Computed values

When Ba3Si2B6O16 (space group P-1) is calculated with r²SCAN, the ρ_calc is 4.22 g/cm³ and the E_coh is 6.60 eV per atom.